DFT results

According to DFT-r2SCAN, In5Ga3Sb8 (R3m, #160) has a volume per atom of 32.8 Å³ per atom.